According to HSE (33% exact exchange) defect energies in mass action, SnS grown at 550 °C (anion share 1) with Na at a doping level of 10^19.6 cm⁻³ has a log10 of the free hole concentration p in cm⁻³ of 19.64, a log10 of the number of compensating elementary charges per cm³ of 15.4 and a dopant chemical potential relative to saturation of -0.105 eV. At the r²SCAN level, TiRe4OsN2 in P-6m2 shows a formation energy from the elements of -0.52 eV/atom.